First-principles data

| Crystal | Symmetry | Functional | Result |
|---|---|---|---|
| RhBO3 | R-3c | r²SCAN+rVV10 | magnetic moment 0.00 μB per atom |
| NiCoO(PO₄) | C2/c, monoclinic | r²SCAN+U | density 4.49 g/cm^3 |